{"formula": "TiCo2Bi", "sg": "Fm-3m", "xc": "LDA", "density of states within about 0.2 eV of the Fermi level [states/eV per atom]": 1.361, "mean Fermi velocity [10⁵ m/s]": 1.484, "spin polarisation near the Fermi level [%]": -39.50, "largest spin moment on one atom [μB]": 0.417}